compound & symmetry & system & theory & remark & result & experiment \\
\hline
trigonal ZrSn$_2$PtS$_8$ & P3m1, No. 156 & - & AK13 & - & electron effective mass m* 0.86 m₀ & - \\
rhombohedral SrB$_2$MnO$_6$ & R-3, No. 148 & 120-degree spiral spin configuration & HSE & - & magnetic moment per atom 0.00 μ_B/atom & - \\
tetragonal NbNi$_2$Al$_5$ & I4/mmm, No. 139 & - & HSE & - & density of states within about 0.2 eV of the Fermi energy 0.182 states/eV per atom; shear modulus (VRH average) 97.05 GPa; aggregate Young's modulus Y (VRH) 238.4 GPa; elastic stiffness c11 278.1 GPa; elastic stiffness c12 66.70 GPa; elastic stiffness c13 93.04 GPa & - \\
tetragonal BaCu$_2$O$_2$ & I4$_1$/amd, No. 141 & - & r²SCAN & - & calculated energy band gap 1.65 eV & - \\
monoclinic Cs$_2$K$_2$Zn$_4$Sb$_3$P & Cm, No. 8 & +2.4% uniaxial strain parallel to [001] & HSE & - & calculated minimum direct band gap 0.625 eV; strain energy E$_s$ 4.051 meV per atom; uniaxial normal stress (compression negative) 1.676 GPa & - \\
orthorhombic AlTa$_3$ & Immm, No. 71 & - & DFT-LDA & - & density of states within about 0.2 eV of the Fermi energy 0.912 states/eV per atom; mean carrier speed at the Fermi energy 3.269 10⁵ m/s & - \\
D022 TaAl$_3$ & - & - & M06-SX & - & calculated energy band gap 0.00 eV & band gap = 0 eV (metallic, no gap) \\
monoclinic Al$_5$Ga$_3$Sb$_4$As$_4$ & Cm, No. 8 & - & GGA-PBEsol & - & shear modulus (VRH average) 30.06 GPa; aggregate Young's modulus Y (VRH) 76.37 GPa; Poisson's ratio (Hill) 0.271; Vickers hardness (empirical model) 4.539 GPa; polycrystalline P-wave velocity 4.628 km s⁻¹; isotropic aggregate V$_S$ 2.596 km s⁻¹ & - \\
Y2Cu4Bi5 & I4/mmm & - & GGA-PBEsol & - & calculated energy band gap 0.00 eV & - \\
tetragonal BaAgSi$_6$ & P4/mmm, No. 123 & - & r²SCAN & - & bulk elastic modulus 72 GPa & - \\
monoclinic NiAgCu$_2$ & P2/m, No. 10 & -1% isotropic strain within the (100) plane & SOGGA & - & V/N 12.2 Å^3/atom & - \\
Re3Si & Fm-3m & on the lattice of Ti3Si & optB86b-vdW & doubtful & mean carrier speed at the Fermi energy 3.390 10⁵ m/s & - \\
cubic Mg$_6$TiO$_8$ & Fm-3m, No. 225 & - & SevenNet-l3i5 (machine-learned potential) & - & formation energy per atom -2.76 eV atom⁻¹ & - \\
tetragonal Ba$_2$Pt$_4$Sn$_3$Bi & P-4m2, No. 115 & - & GGA-PBEsol & - & calculated energy band gap 0.00 eV & - \\
monoclinic FeCoPd$_4$Ni$_{10}$ & C2/m, No. 12 & -1% uniaxial strain parallel to [010] & BEEF-vdW & - & magnetic moment per atom 0.73 μ_B/atom & - \\
orthorhombic InZrN$_2$ & Imma, No. 74 & - & MS-B86bl & - & density of states within about 0.4 eV of the Fermi energy 0.281 states/eV per atom & - \\
rhombohedral Gd$_2$C & R-3m, No. 166 & - & r²SCAN & - & V/N 23.6 Å^3/atom & - \\
SO3 & P21/c & +2% biaxial strain in the (001) plane & rev-vdW-DF2 & - & onset of the high-absorption region (α ≥ 10/μm) 5.928 eV; R(589 nm) 7.750 %; refractive index n (λ = 589 nm) 1.772; k (589 nm) 0.000; refractive index n (λ = 193 nm) 2.456; k (193 nm) 0.347 & - \\
monoclinic Co$_2$PdPtMn$_8$ & C2/m, No. 12 & - & GGA-PBEsol & doubtful & ρ 10.24 g/cm^3; mean nearest-neighbour (NN) spacing 2.524 Å; lattice parameter along the a axis 7.159 Å; lattice parameter b 7.130 Å; lattice parameter c 5.742 Å; lattice parameter β (conventional cell) 108.2 ° & - \\
hexagonal FeNiSi & P6$_3$/mmc, No. 194 & - & HSE & - & magnetic moment per atom 1.03 μ_B/atom & - \\
hexagonal W$_2$MoSe$_6$ & P-6m2, No. 187 & under 1.5 GPa & GFN1-xTB (tight binding) & - & direction-averaged hole mass m$_h$ (harmonic mean) 0.657 m₀ & - \\
Ru2CuAl4 & R-3m & - & r²SCAN & - & V/N 14.2 Å^3/atom & - \\
trigonal W$_2$CoNi$_2$Si$_4$ & P3m1, No. 156 & - & GGA-PBEsol & - & V/N 13.8 Å^3/atom & - \\
trigonal CsRbTeSe & P3m1, No. 156 & - & GGA-PBEsol & - & formation energy per atom -0.88 eV atom⁻¹ & - \\